Computed values

## amorphous In-Ga mixed oxide with a molar In-to-Ga ratio of 1:1, Ga atom (bonded to 4 O; 3.51 Å from the defect) at an O vacancy holding two H (charge +2; as one H on metal and a hydroxyl; the missing O was bonded to 3 Ga; nearest metals Ga at 1.9 Å, Ga at 2.0 Å, Ga at 2.4 Å, In at 3.3 Å and Ga at 3.3 Å)
r²SCAN results
remark: such values missed their lab check; a learned potential made the glass
quadrupole coupling C_Q of ⁷¹Ga: 13.2 MHz
field-gradient asymmetry η: 0.54